encounter complex for gas-phase conversion of InH2(CH3) and AlH3 into InH3 and AlH2(CH3) by ligand exchange, spin multiplicity 1 by PW6B95-D3(BJ)//ωB97X-D3(BJ) (remark: not checked against measurements) => enthalpy at 298 K with respect to the infinitely separated reactants -123.5 kJ mol⁻¹
H interstitial near the interfaces of a HfO2/SiO2/Si(001) gate stack, depth 4.8 Å in the amorphous HfO2, from interface 2 (the first interface between SiO2 and HfO2), 1 O neighbours in charge state +1, 3 Hf in charge state -1 by TASK (remark: one site in one model; one charge is only metastable; the same calculation in HSE06 missed its lab check) => trap energy ET − EV for the +1/-1 transition, referenced to the Si valence band -0.21 eV
monoclinic HfO2 (P21/c), C on O's site next to Si on Hf's site, on the O site with 3 Hf neighbours at a mean 2.08 Å, net spin 1 μB at charge +3 and 0 μB at charge +2 by HISS (remark: it has rearranged away from the named sites; such values missed their lab check) => free-to-bound emission linewidth at 0 K (electron capture in charge state +3) 0.59 eV
HfF4 (100), ligand transfer F* + WCl6 → Cl* + WFCl5, which hands Cl to a top Hf atom (originally bonded to 6 F), A = 1.52 nm² per surface cell by RPBE//r2SCAN+rVV10 (remark: r2SCAN+rVV10 missed its lab check on barriers; a more strongly bound state lies off this path) => largest cumulative energy rise from any state to a later one on the reaction and desorption pathway 1.39 eV
a-InGaO (In:Ga = 1:1), Ga atom (bonded to 5 O; 3.80 Å from the defect) at an O vacancy (charge +2; the missing O was bonded to 1 In and 2 Ga; nearest metals Ga at 1.8 Å, Ga at 2.3 Å, In at 2.5 Å, In at 3.1 Å and In at 3.4 Å) by DFT-r2SCAN (remark: such values missed their lab check; a learned potential made the glass) => quadrupole interaction constant C_Q of the ⁷¹Ga nucleus 13.0 MHz, quadrupolar asymmetry parameter ηQ 0.59
bare (-111) surface of monoclinic ZrO2, F atom (bonded to N; one of 3 alike) of intact adsorbed NF3, θ = 0.75 nm⁻² by HSE06 ΔSCF on r2SCAN+rVV10 geometries (remark: not checked against measurements; at best metastable, as a reacted form is lower; less sure, as electrons probably drifted into a level that the hole pulls down) => ΔBE(F 1s) vs. F bonded to N in NF3(g) -0.79 eV
Cu-doped Σ3 (112)[1-10] symmetric tilt grain boundary in bcc Ta, one solute per 0.80 nm² of GB, occupying the Ta site that is most compressed by DFT-r2SCAN (remark: this method missed its lab check) => E_seg relative to a substitutional site in bulk Ta (negative if bound) -0.07 eV
polar orthorhombic (Pca21) Hf0.5Zr0.5O2 with Ti on 12.5% of the cation sites, (001) film at +2% biaxial strain, one quasi-random Hf14Zr14Ti4O64 cell, lowest unconstrained path found for polarization reversal in 32 formula units by r2SCAN+rVV10 (remark: not checked against measurements; the path passes a structure below both polar states; its saddle is one of uniform reversal) => barrier height for polarization switching 0.8 meV per formula unit
In2O3 in the amorphous state, O atom (neighbours In at 2.15 Å (which has 5 O), In at 2.16 Å (6 O), In at 2.25 Å (4 O), In at 2.34 Å (5 O); 2.33 Å from the defect) at an O vacancy (charge 0; the missing O was bonded to 4 In; nearest metals In at 1.7 Å, In at 2.2 Å, In at 2.3 Å, In at 2.6 Å and In at 3.8 Å), 1 eV broadening, energies calibrated against the measured ZnO peak by r2SCAN with half a core hole (remark: such values missed their lab check; a learned potential made the glass; it may ionize in a larger cell; includes a lasting rearrangement of the glass) => O K-edge absorption onset at a cross section of 0.25 Mb 530.73 eV, absorption-weighted mean photon energy ⟨E⟩ at the O K edge from 528 to 548 eV 537.79 eV, position of the 1st of 2 absorption peaks at the O K edge 533.8 eV, energy of the 2nd of 2 peaks in the O K-edge XANES 539.2 eV
rutile TiO2 with 4 V for Ti and 1 Ti vacancy in 16 formula units, lowest arrangement found, stress-free, space group C2, the ideal rutile cell's axes a ≤ b by DFT (LDA) (remark: not checked against measurements; functionals disagree on how polar it is; the cell is polar, so this may be a frozen ferroelectric's response; undoped rutile TiO2 comes out much too soft; includes local shifts around the defects) => P_ion (formal charges) 2.3 μC/cm²
reaction Hf(MeCp)2* + H* → Hf(MeCp)* + MeCpH* on Hf/N-terminated HfN(100), MeCpH: 1-methylcyclopentadiene by optB88-vdW//rev-vdW-DF2 (remark: this method puts whole depositions too far uphill) => energy of reaction with all species adsorbed separately 0.77 eV
WF6(a) → WF5(a) + F(a) on Si-terminated t-WSi2(112) predosed to a coverage of 7.2 H atoms/nm², lateral cell area: 1.24 nm² by harmonic transition-state theory on RPBE//rev-vdW-DF2 (remark: the layer rearranges into a higher form than its reference, and a lower one may exist; any barrier to entering the layer is left out; only an estimate, as no saddle converged; may be too fast, as any rise to the separated fragments isn't counted) => log10 of the reactive sticking coefficient at 300 °C, neglecting site blocking by the layer -9.7